First-principles data

crystal & space group & case & functional & remark & result \\
\hline
BaAs2F8 & C2/m & - & DFT-HSE06 & - & electronic permittivity 2.46; refractive index 1.57; birefringence 0.082; reflectance below the gap 0.049; electronic polarisability 12.5 Å³ per formula unit \\
2H-YCuO₂ & P6₃/mmc, No. 194 & - & DFT-r2SCAN & - & rms displacement along one axis (O, 0 K) 5.5 pm; rms displacement along one axis (O, 300 K) 8.6 pm; rms displacement along one axis (Cu, 0 K) 5.1 pm; rms displacement along one axis (Cu, 300 K) 11.6 pm; rms displacement along one axis (Y, 0 K) 3.8 pm; rms displacement along one axis (Y, 300 K) 8.4 pm \\
Cu₂ZnSiS₄ & Pc, No. 7 & - & DFT-r2SCAN & signs depend on the cell's orientation & electrons' part of the Pockels coefficient (r11) 0.59 pm/V; electrons' part of the Pockels coefficient (r23) 1.14 pm/V; electrons' part of the Pockels coefficient (r42) 1.14 pm/V; electrons' part of the Pockels coefficient (r13) -0.80 pm/V; electrons' part of the Pockels coefficient (r51) -0.83 pm/V; electrons' part of the Pockels coefficient (r21) 0.01 pm/V \\
TiNb2O7 & Cm & holes & r²SCAN + spin-orbit coupling & The holes are so heavy that they may hop rather than move in bands, which the calculation assumes & highest power factor over relaxation time (300 K) 3.3 ×10¹⁰ W/(m K² s); highest power factor over relaxation time (600 K) 4.1 ×10¹⁰ W/(m K² s); highest power factor over relaxation time (900 K) 4.9 ×10¹⁰ W/(m K² s) \\